DFT results

[r2SCAN+rVV10] F-covered Ag(111) at a coverage of 3.5 F atoms/nm², starting from the clean surface, lateral cell area of 0.86 nm²: mean q_Bader of added F (fcc hollow, bonded to 3 Ag) = -0.71 e, mean fluorine–silver bond length for added fluorine bound to 3 silver atoms in a face-centered cubic hollow site = 2.284 Å
[r2SCAN+rVV10] H-capped Ge(110) (H:Ge = 1:1 in the top layer) carrying 8.8 adsorbed O per nm², lateral cell area of 1.36 nm²: ⟨q_Bader⟩ of added O with 1 Ge and 1 H neighbours = -1.24 e, O–Ge bond length averaged over added O with 1 Ge and 1 H neighbours = 1.802 Å, mean O–H distance for added O bonded to 1 Ge and 1 H = 0.987 Å